DFT (r2SCAN) gives a free-standing 0.92 nm diameter [2-1-10] nanowire of TaN in P-6m2 (18 atoms per repeat, as Ta9N9) (remark: this method missed its lab check on elements' work functions; magnetic here, unlike the bulk, perhaps spuriously) a workfunction ϕ of 4.51 eV.
DFT (r2SCAN) gives a Si vacancy near the SiO₂/Si(001) interface (model 3) (2.0 Å into the Si from interface 2, at a site bonded to 4 Si, Fermi level at the VBM of Si, against Si) (remark: one site in one model; a nearby site is lower; a lower state of another sort isn't counted; not checked against measurements) an E^f (q = +2) of 4.01 eV.
transition-state theory on rev-vdW-DF2//r2SCAN+rVV10 gives the reaction Ru(EtCp)2 → C14H17Ru* + H* (by C-H scission; Ru(EtCp)2 = bis(ethylcyclopentadienyl)ruthenium) at a full inhibitor layer of hexafluoroacetylacetone (enol) (bound by Hhfac → C5HO2F6* + ½ H2; 2.7 per nm²) on clean (111) facet of Cu (1.48 nm² cell, gas at 10 Pa) (remark: not checked against measurements; assumes that the H is carried off; the inhibitors move aside, over an unknown barrier; with estimated vibrations) a log10 of the site-normalised net rate (s⁻¹) at 150 °C, parallel reactions not considered of -13.3, a log10 of the site-normalised net rate (s⁻¹) at 250 °C, parallel reactions not considered of -10.8 and a log10 of the site-normalised net rate (s⁻¹) at 350 °C, parallel reactions not considered of -9.2.
r2SCAN on HSE06 geometries predicts that antisite Si on the Hf sublattice in zircon-type hafnium(IV) silicate (charge +1, spin 1/2, about C1 symmetry, nucleus: Si with 4 O at 1.57 to 1.67 Å, 1.67 Å from the atom with the most spin) (remark: a lower, rearranged state exists) has a spin density integrated over the atom's Voronoi cell of -0.017 electrons.
HSE06-D3(BJ)//r2SCAN+rVV10 gives the reaction O-H* + PCl3 → O-PCl2* + HCl on methylated amorphous SiO₂ as a model for SiOCH, with 2.8 Si–CH₃ nm⁻² and 1.4 OH nm⁻² (1.45 nm² cell) (remark: not checked against measurements; one patch of a glass that a learned potential made; the slab may have a lower form) a ΔE, separated reactants → adsorbed products of -0.65 eV, an overall reaction energy, separated reactants to separated products of -0.34 eV and an energy required to desorb the gaseous product of 0.31 eV.
LAK with a full core hole on r2SCAN geometries gives an O atom (neighbours Ga at 1.89 Å (which has 4 O), Zn at 1.96 Å (4 O), Zn at 2.04 Å (4 O), Zn at 2.09 Å (5 O); 2.46 Å from the defect) at an O vacancy (charge +2; the missing O was bonded to 1 In and 3 Zn; nearest metals Zn at 2.0 Å, Zn at 2.3 Å, In at 2.4 Å, Zn at 2.6 Å and Zn at 3.3 Å) in non-crystalline In–Ga–Zn oxide with [In]:[Ga]:[Zn] = 1:1:4 (1 eV broadening, energy scale calibrated to ZnO's measured peak) (remark: not checked against measurements; a learned potential made the glass) an O K-edge XANES peak height (absolute cross section, peak 1 of 2) of 1.29 Mb and an absolute height of the 2nd of 2 peaks in the oxygen K-edge absorption spectrum of 0.36 Mb.
r2SCAN+rVV10 with HSE06 band edges predicts that C at the As position in monoclinic diarsenic triselenide (on the 4e site with 3 Se neighbours at a mean 2.42 Å, in the growth that favours it most, with chemical potentials relative to the elements of 0 eV for C and -0.34 eV for As) (remark: not checked against measurements) has a formation energy (charge +1, Fermi level at VBM) of 2.26 eV, a formation energy (charge 0, Fermi level at VBM) of 2.82 eV, a formation energy (charge -1, Fermi level at VBM) of 4.22 eV and a formation energy for E_F in the middle of the band gap of 2.82 eV.
r2SCAN-D4/SMD//B3LYP-D4 predicts that the aqueous cleavage of the Si-N bond of Si(NH2)2(OH)-NHSiH3 (a cluster model of silicon nitride) by water (helped by H3PO4) (3 further explicit waters, etchant at 1 mol/L, associative path) (remark: this method missed its lab check; probably overstates the barrier, as another protonated group would leave first; ωB97M-V's Si-N barriers are far below those from measured etch rates) has a free energy of activation ΔG_act (25 °C, max. rise from reactants or any prior minimum) of 42.7 kJ mol⁻¹ and a lg(k/s⁻¹) per bond from Eyring theory at 25 °C and c(etchant) = 1 mol/L of 5.3.